Calculated properties

Crystal & Space group & Case & Theory & Remark & Result \\
\hline
SrAu6Ga4 & P-6m2 & Sn substituting for Ga (9-fold site), 1 in 12 & r2SCAN meta-GGA & - & energy of substitution 0.29 eV \\
RbScHgF$_6$ & P312 & O$_\text{F}$, doped with 2.78% oxygen & HSE06 hybrid DFT & - & a-axis length 5.922 Å; c lattice constant 5.844 Å; per-atom volume change ΔV/V$_0$ 0.423 % \\
Y$_4$IrAg$_3$ & P4/mmm & (110) face, 9.9 Å thick & DFT (PBEsol) & - & WF 3.35 eV \\
CrMnNi$_6$ & P4/mmm & Vac$_\text{Ni}^{0}$ (next to 4 Mn and 8 Ni), relative to the pure elements, supercell of 32 atoms & r2SCAN meta-GGA & - & defect formation enthalpy ΔH$_f$ 1.89 eV \\
MgZn$_7$S$_4$Se$_4$ & P3m1 & - & DFT (PBEsol) & - & calculated largest spacing between adjacent energy levels near the Fermi level 1.486 eV; calculated energy separation between the highest filled and lowest empty states 1.486 eV \\
BaCaO20 & I4/mmm & - & r²SCAN+D3(BJ) & - & near-Fermi-level density of states (DOS, window half-width ≈ 0.4 eV) 0.825 states/eV per atom \\
KScTl$_2$I$_6$ & R3 & - & HSE06 hybrid DFT & - & calculated largest spacing between adjacent energy levels near the Fermi level 3.414 eV; calculated energy separation between the highest filled and lowest empty states 3.414 eV \\
BaAu2Ga2 & I4/mmm & Ag substituting for Au, 1 in 10 & DFT-LDA & - & near-Fermi-level density of states (DOS, window half-width ≈ 0.4 eV) 0.526 states/eV per atom \\
BaNi$_2$Ge & R$\bar{3}$m & - & HSE06 hybrid DFT & - & near-Fermi-level density of states (DOS, window half-width ≈ 0.4 eV) 0.507 states/eV per atom \\
Ru$_2$BC$_3$ & Fmm2 & - & r2SCAN meta-GGA & - & near-Fermi-level density of states (DOS, window half-width ≈ 0.4 eV) 0.517 states/eV per atom; Hill-averaged shear modulus G$_H$ 123.6 GPa; E$_{Hill}$ 316.2 GPa; highest phonon frequency at q = 0 for the cell used in the calculation 1334 1/cm; Voigt-Reuss-Hill Poisson ratio ν$_{VRH}$ 0.279; speed of sound (longitudinal, polycrystalline) 7.253 km/s \\
antifluorite K$_2$OsBr$_6$ & - & H$_\text{i}^{0}$, relative to the pure elements, supercell of 36 atoms & r2SCAN meta-GGA & doubtful: the cell's symmetry or starting geometry may have kept it from a lower structure & defect formation enthalpy ΔH$_f$ 2.22 eV \\
SbSeCl & P2$_1$/m & - & DFT-LDA & - & calculated band gap 0.63 eV \\
TaV$_2$Co$_5$ & I4/mmm & (100) face, 5.4 Å thick & r2SCAN meta-GGA & doubtful & WF 4.39 eV \\
Hf3Ti2S10 & - & sheet & r2SCAN meta-GGA & - & EA 5.67 eV \\
RbScSe$_2$O$_6$ & P6$_3$mc & Vac$_\text{O}^{0}$ (3-fold site), relative to the pure elements, supercell of 40 atoms & DFT (PBEsol) & - & defect formation enthalpy ΔH$_f$ 2.98 eV \\
Hf$_3$Zr$_3$CN$_3$ & P1 & - & r²SCAN+rVV10 & - & near-Fermi-level density of states (DOS, window half-width ≈ 0.4 eV) 0.501 states/eV per atom \\